* Ca3WO6 (space group R-3), Ca on W's site, site 3b at 0 0 0.5: DD-RSH-CAM transition level above valence band (0/-3) 3.59 eV, transition level below conduction band (0/-3) 2.86 eV, transition level above valence band (-3/-4) 4.26 eV, transition level below conduction band (-3/-4) 2.19 eV